First-principles data

[PBEsol] ordered ScTa0.25Nb0.75O4 (C2): theoretical VBM–CBM gap = 3.32 eV